Simulation summary

Within r2SCAN, Y2Ag2Ge3 in Cmcm, no. 63 is found to have an absorption of a small sphere in water (400 to 700 nm) of 12 μm²/μm³ and an absorption of a small sphere in water (700 to 1350 nm) of 5.3 μm²/μm³. InAlN2 in I-42d, no. 122 was studied in r2SCAN + spin-orbit coupling, where its valence spin splitting equals 0.00 meV and its conduction spin splitting equals 0.00 meV. Within r2SCAN, Ca2Zn(BO3)2 in C2/m, no. 12 is found to have a hole mass (along b) of 0.66 m_e, a hole mass (at 11° from the normal to the ab plane) of 3.7 m_e and a hole mass (at 11° from a) of 12 m_e. Within r2SCAN, BaLaNi2As2 in P-3m1, no. 164 is found to have a permittivity at 633 nm (ε1) of 2.1 and a permittivity at 633 nm (ε2) of 9.8. Within r2SCAN + spin-orbit coupling, Na2ScGaBr6 in R3, no. 146 is found to have a valence spin splitting of 0.00 meV, a valence spin splitting coefficient α of 0.09 eV Å and a conduction spin splitting of 2 meV. AgAl5 in P4/mmm, no. 123 was studied in r2SCAN, where its plasma frequency equals 9.46 eV, its rms Fermi velocity equals 12.6 ×10⁵ m/s, its resistivity times mean free path equals 7.26 ×10⁻¹⁶ Ω m², its lowest plasma frequency equals 7.43 eV, its highest plasma frequency equals 10.32 eV and its resistivity times mean free path along best axis equals 6.24 ×10⁻¹⁶ Ω m². Within r2SCAN, Y6P3TeS2 in C2/m, no. 12 is found to have a unscreened plasma energy of free electrons of 4.02 eV, a least unscreened plasma energy over polarisations of 3.35 eV, a lowest plasmon of 1.76 eV, a width of clear window above plasmon of 0.36 eV, a sunlight absorbed by an opaque piece of 55 % and a daylight through a 10 nm film of 75 %. Sn5Te4S in I4/mmm, no. 139 was studied in r2SCAN+rVV10, where its plasmonic quality −ε1/ε2 at 633 nm equals 0.26, its sunlight absorbed by an opaque piece equals 33 %, its daylight through a 10 nm film equals 11 %, its width of hyperbolic range equals 0.00 eV and its mean interband ε2 from 800 to 2500 nm equals 40.